Simulation summary

r2SCAN-D4//ωB97X-D3(BJ) predicts that the gas-phase ion-pair formation e⁻ + AsCl2(NHtBu) → AsCl2⁻ + NHtBu⁺ (rearranged) + e⁻ (remark: not checked against measurements; a ground state's spin is unsure) has a 0 K thermochemical threshold energy of 6.04 eV. r2SCAN+rVV10 gives the reaction BuSH → SBu* + H* (by S-H scission; BuSH = butanethiol) on pristine Cu(100) (1.01 nm² cell) (remark: not checked against measurements) a reaction energy to the adsorbed products relative to the separated reactants (annealed surface) of -2.46 eV. r2SCAN gives the H_i defect in HfZrO4 in Pc, #7 (net spin 0 μB at charge +1 and 1 μB at charge 0) (remark: one charge is never the lowest (negative U); the host also self-traps holes; from an extrapolated curve; such barriers missed their lab check, and real ones can be far lower) a hole capture barrier from Marcus theory (initial charge state 0) of 2.49 eV. ωB97M-V//ωB97X-D3(BJ) predicts that gaseous Pt(CO)2(PH3) (name: dicarbonyl(phosphine)platinum) has an E(cation//cation) − E(cation//neutral) of -0.87 eV and an anion relaxation energy (E_relaxed − E_neutral geometry) of -0.14 eV. harmonic transition-state theory on RPBE//rev-vdW-DF2 predicts that dissociation of adsorbed Al(CH3)Cl2 into Al(CH3)Cl* and Cl* on Al-terminated Al3Ti(110) has a log10(k_f/s⁻¹) at 200 °C of 10.5, a log10(k_f/s⁻¹) at 300 °C of 10.9, a log10(k_f/s⁻¹) at 400 °C of 11.2, a base-10 logarithm of the per-site reverse rate constant in s⁻¹ at 300 °C and unit coverages of 11.8 and a log10 of the reaction probability per gas-surface collision at 300 °C of 0.0. PBEsol gives the band of the antisymmetric Si-O stretch of O bonded to two Si (the 2nd highest in wavenumber of 3 such; one mode per cell) on OSiMe3/OH-terminated a-SiO2 (2.1 and 2.1 groups/nm², respectively) (1.5 nm² cell) (remark: not checked against measurements; one small patch, and a learned potential made the glass; rough, from few k-points) an in-plane IR intensity per cell (x + y) of 55 km/mol. PBEsol gives wz-Al0.75Sc0.25N:Zn,Si with 2.08% Zn and 2.08% Si as percentages of all cation sites (stress-free, one quasi-random Al34Sc12SiZnN48 cell, single domain) (remark: not checked against measurements) a piezoelectric coefficient e33 of 2.25 C/m², a piezoelectric coefficient e31 of -0.72 C/m², a piezoelectric coefficient e15 of -0.30 C/m² and an e31,f piezoelectric coefficient of a substrate-clamped film of -1.96 C/m². PBE0-D3(BJ)//ωB97X-D3(BJ) predicts that the removal of one chlorine atom from an isolated IrO2Cl2 molecule to leave IrO2Cl (remark: not checked against measurements) has a bond dissociation energy D_0 of 1.51 eV.